Calculated properties

Within hybrid DFT (HSE06), the Mg_Hf-V_O associate in m-HfO₂ (charge -1, spin 1/2, on the O site with 3 Hf at a mean 2.08 Å, about C1 symmetry, nucleus: Hf with 6 O at 2.04 to 2.23 Å, 3.39 Å from the atom with the most spin) (remark: hardly checked against measurements for such a metal; the orbital term is left out, and may be large; the isotropic part lacks core polarization) is found to have an isotropic ¹⁷⁷Hf hyperfine coupling a of 123 MHz and an axial ¹⁷⁷Hf hyperfine coupling b (A∥ = a + 2b) of 10.7 MHz.